Simulation summary

At the DFT-PBEsol level, Mg2ScTaO6 (space group R3) shows a ΔHf of -3.10 eV/atom.
At the DFT-HSE06 level, ZrFeRhGa (space group F-43m) (remark: doubtful: it includes the strain energy of another functional's geometry) shows a ΔHf of -0.54 eV/atom.
At the OFR2 level, IrCo₅ (space group No. 123) shows a ΔHf of 0.07 eV/atom.
At the DFT-r2SCAN level, Sn₃Au₃PdIn₂ (space group No. 156) shows a ΔHf of -0.19 eV/atom.
At the rSCAN level, BiIn₂Cu₆Sb (space group No. 187) shows a ΔHf of 0.18 eV/atom.
According to r2SCAN+D3(BJ), Pt₂ZrS₃Se₃ (space group No. 156) has a ΔHf of -0.87 eV/atom.
According to DFT-HSE06, K2ZrPoO6 (space group Fm-3m) has a ΔHf of -1.92 eV/atom.
According to mBEEF, NiCoB₂ (space group No. 26) (remark: doubtful: it includes the strain energy of another functional's geometry) has a ΔHf of -0.23 eV/atom.